DFT results

| compound | symmetry | method | density of states within about 0.4 eV of the Fermi energy [states/eV per atom] |
|---|---|---|---|
| Ti3Pd5 | P4/mmm, #123 | optB88-vdW | 0.781 |